amorphous In-Ga-Zn oxide (In:Ga:Zn = 1:3:6), Zn atom (bonded to 4 O; 3.51 Å from the defect) at interstitial H (charge -1; as H on metal; nearest metals Ga at 1.6 Å, Ga at 2.0 Å, Ga at 2.9 Å, In at 3.0 Å and Zn at 3.3 Å) by LAK on r2SCAN geometries (remark: such values missed their lab check; a learned potential made the glass; usually not the lowest form at this charge) -> ⁶⁷Zn NMR quadrupolar coupling parameter C_Q 26.7 MHz
amorphous In-Zn oxide (In:Zn = 1:3), Zn atom (bonded to 4 O and 1 H; to 5 O without the defect; 2.13 Å from the defect) at an O vacancy holding two H (charge 0; as two H on metals; the missing O was bonded to 1 In and 3 Zn; nearest metals In at 2.0 Å, Zn at 2.1 Å, Zn at 2.1 Å, Zn at 2.3 Å and In at 3.3 Å) by HSE06 on r2SCAN geometries (remark: such values missed their lab check; a learned potential made the glass) -> ⁶⁷Zn NMR quadrupolar coupling parameter C_Q -19.9 MHz
amorphous Ga-Zn oxide (Ga:Zn = 2:1), Zn atom (bonded to 5 O; to 4 O without the defect; 3.84 Å from the defect) at an O vacancy holding one H (charge +1; as H on metal; the missing O was bonded to 3 Ga; nearest metals Ga at 1.8 Å, Ga at 1.9 Å, Ga at 2.8 Å, Ga at 3.5 Å and Ga at 3.7 Å) by LAK on r2SCAN geometries (remark: such values missed their lab check; a learned potential made the glass; includes a lasting rearrangement of the glass) -> ⁶⁷Zn NMR quadrupolar coupling parameter C_Q -20.3 MHz
amorphous Ga-Zn oxide (Ga:Zn = 1:2), Zn atom (bonded to 4 O; 3.31 Å from the defect) at interstitial H (charge +1; as a hydroxyl; nearest metals Ga at 2.5 Å, Zn at 2.5 Å, Zn at 2.8 Å, Ga at 3.0 Å and Zn at 3.3 Å) by r2SCAN (remark: such values missed their lab check; a learned potential made the glass; includes a lasting rearrangement of the glass) -> ⁶⁷Zn NMR quadrupolar coupling parameter C_Q -10.6 MHz, η (EFG) 0.12
amorphous Ga-Zn-O with Ga:Zn = 1:5, Zn atom (bonded to 5 O at 2.01 to 2.47 Å), defect-free, quenched sample 6 by r2SCAN (remark: such values missed their lab check; a learned potential made the glass) -> ⁶⁷Zn NMR quadrupolar coupling parameter C_Q -16.2 MHz, η (EFG) 0.29
amorphous In-Ga-Zn-O (In:Ga:Zn = 3:2:1), Zn atom (bonded to 4 O; 3.18 Å from the defect) at an O vacancy holding one H (charge +1; as H on metal; the missing O was bonded to 1 In, 1 Ga and 1 Zn; nearest metals Ga at 1.7 Å, In at 2.0 Å, Zn at 3.2 Å, Ga at 3.2 Å and In at 3.7 Å) by LAK on r2SCAN geometries (remark: such values missed their lab check; a learned potential made the glass; includes a lasting rearrangement of the glass) -> ⁶⁷Zn NMR quadrupolar coupling parameter C_Q 24.9 MHz
amorphous In-Zn oxide (In:Zn = 1:2), Zn atom (bonded to 4 O; 3.19 Å from the defect) at an O vacancy (charge +2; the missing O was bonded to 3 In and 1 Zn; nearest metals In at 2.2 Å, Zn at 2.2 Å, In at 2.5 Å, In at 2.5 Å and Zn at 3.2 Å) by r2SCAN (remark: such values missed their lab check; a learned potential made the glass; includes a lasting rearrangement of the glass) -> ⁶⁷Zn NMR quadrupolar coupling parameter C_Q -19.1 MHz, η (EFG) 0.40
amorphous In-Zn-O with In:Zn = 1:5, Zn atom (bonded to 4 O; 3.65 Å from the defect) at an O vacancy holding one H (charge -1; as H on metal; the missing O was bonded to 2 In and 2 Zn; nearest metals Zn at 1.8 Å, In at 2.3 Å, In at 2.4 Å, Zn at 2.7 Å and Zn at 3.6 Å) by r2SCAN (remark: such values missed their lab check; a learned potential made the glass; it may ionize in a larger cell; metals trap two of the electrons, and in HSE06 such forms are almost never as stable as charge +1) -> ⁶⁷Zn NMR quadrupolar coupling parameter C_Q -14.2 MHz, η (EFG) 0.59
amorphous In-Ga-Zn-O (In:Ga:Zn = 2:1:3), Zn atom (bonded to 5 O at 1.97 to 2.33 Å), defect-free, quenched sample 7 by HSE06 on r2SCAN geometries (remark: such values missed their lab check; a learned potential made the glass) -> ⁶⁷Zn NMR quadrupolar coupling parameter C_Q 6.3 MHz
amorphous In-Zn-O with In:Zn = 1:1, Zn atom (bonded to 4 O; 3.93 Å from the defect) at interstitial H (charge -1; as a hydroxyl; nearest metals Zn at 2.5 Å, In at 2.6 Å, In at 2.8 Å, Zn at 2.8 Å and In at 3.5 Å) by LAK on r2SCAN geometries (remark: such values missed their lab check; a learned potential made the glass; it may ionize in a larger cell; metals trap two of the electrons, and in HSE06 such forms are almost never as stable as charge +1; includes a lasting rearrangement of the glass) -> ⁶⁷Zn NMR quadrupolar coupling parameter C_Q 21.0 MHz
amorphous In-Ga-Zn-O (In:Ga:Zn = 5:1:6), Zn atom (bonded to 4 O; 3.10 Å from the defect) at an O vacancy holding one H (charge -1; as H on metal; the missing O was bonded to 2 In and 2 Zn; nearest metals Zn at 2.0 Å, In at 2.0 Å, Zn at 2.2 Å, In at 2.4 Å and Zn at 3.1 Å) by LAK on r2SCAN geometries (remark: such values missed their lab check; a learned potential made the glass; it may ionize in a larger cell; metals trap two of the electrons, and in HSE06 such forms are almost never as stable as charge +1) -> ⁶⁷Zn NMR quadrupolar coupling parameter C_Q 11.4 MHz
amorphous In-Zn oxide (In:Zn = 2:1), Zn atom (bonded to 5 O; 3.39 Å from the defect) at an O vacancy holding one H (charge +1; as H on metal; the missing O was bonded to 3 In; nearest metals In at 2.0 Å, In at 2.3 Å, In at 2.4 Å, In at 3.1 Å and In at 3.2 Å) by HSE06 on r2SCAN geometries (remark: such values missed their lab check; a learned potential made the glass; the structure isn't a minimum in HSE06) -> ⁶⁷Zn NMR quadrupolar coupling parameter C_Q 21.4 MHz
amorphous In-Ga-Zn-O (In:Ga:Zn = 10:1:1), Zn atom (bonded to 4 O; to 5 O without the defect; 2.91 Å from the defect) at interstitial H (charge -1; as H on metal; nearest metals In at 1.9 Å, In at 2.2 Å, Ga at 2.9 Å, Zn at 2.9 Å and In at 3.1 Å) by r2SCAN (remark: such values missed their lab check; a learned potential made the glass; usually not the lowest form at this charge) -> ⁶⁷Zn NMR quadrupolar coupling parameter C_Q 34.3 MHz, η (EFG) 0.37
amorphous InGaZnO4 cooled from the melt at 270 K/ps, Zn atom (neighbours O at 1.93, 1.95, 2.11 and 2.16 Å; nearest metal Ga at 2.98 Å; 3.5 Å from the defect) at an O vacancy (charge +2; the missing O was bonded to 1 In and 2 Ga; nearest metals Ga at 2.0 Å, In at 2.1 Å, In at 2.8 Å, Ga at 3.0 Å and Ga at 3.1 Å) by LAK on r2SCAN geometries (remark: such values missed their lab check; a learned potential made the glass; the sign means little, as η is near 1) -> ⁶⁷Zn NMR quadrupolar coupling parameter C_Q -18.6 MHz, η (EFG) 0.90
amorphous In-Ga-Zn-O (In:Ga:Zn = 1:4:1), Zn atom (bonded to 4 O; 3.94 Å from the defect) at interstitial H (charge -1; as H on metal; nearest metals Ga at 1.6 Å, Zn at 1.8 Å, Ga at 2.8 Å, Ga at 2.9 Å and In at 3.1 Å) by r2SCAN (remark: such values missed their lab check; a learned potential made the glass; usually not the lowest form at this charge; includes a lasting rearrangement of the glass) -> ⁶⁷Zn NMR quadrupolar coupling parameter C_Q 26.8 MHz, η (EFG) 0.08
amorphous In-Ga-Zn-O (In:Ga:Zn = 1:3:2), Zn atom (bonded to 4 O; 3.26 Å from the defect) at an O vacancy holding one H (charge -1; as H on metal; the missing O was bonded to 2 Ga and 2 Zn; nearest metals Ga at 1.8 Å, Zn at 2.2 Å, Ga at 2.4 Å, Zn at 3.3 Å and Ga at 3.6 Å) by LAK on r2SCAN geometries (remark: such values missed their lab check; a learned potential made the glass; metals trap two of the electrons, and in HSE06 such forms are almost never as stable as charge +1) -> ⁶⁷Zn NMR quadrupolar coupling parameter C_Q 11.8 MHz